First-principles data

Formula  Symmetry  System  Method  Calculated smallest direct gap [eV]
InGa2N3  Cm  -3% uniaxial strain along [010], other dimensions held  HSE06@PBE  1.775
Cs₄MgAs₂Cl₁₂  R3̄m, No. 166  -  HSE06@PBE  4.163
cubic SnTiO₃  -  -  r2SCAN  1.321
GeSi₂O₆  C2, No. 5  -0.75% uniaxial strain along [001]  PBE  4.757